First-principles data

## cubic CsTlSnCl6 (space group F-43m, No. 216)
PBEsol results
remark: doubtful: the cell and its end members may not have kept one structure
energy of mixing from Tl2SnCl6 and Cs2SnCl6 in the Fm-3m structure: 6.005 meV/atom